Simulation summary

[PBEsol] Ga2Al2P3Sb [R3m]: lowest q = 0 optical phonon frequency ν_opt (minus sign if imaginary) = 45.36 cm-1
[r2SCAN+rVV10] Mo2SnS2Se4 [P3m1]: lowest q = 0 optical phonon frequency ν_opt (minus sign if imaginary) = -52.54 cm-1
[LDA] 4H-Ag [P63/mmc], -2.4% strain applied along the [11-20] axis: lowest q = 0 optical phonon frequency ν_opt (minus sign if imaginary) = 51.66 cm-1
[PBEsol] ordered Mg0.8Zn0.2O [Immm], external pressure of 8 GPa: lowest q = 0 optical phonon frequency ν_opt (minus sign if imaginary) = 154.8 cm-1, κ_l,avg (300 K) = 26.31 W/(m·K), orientation-averaged phonon thermal conductivity at room temperature for isotopically pure material = 27.73 W/(m·K)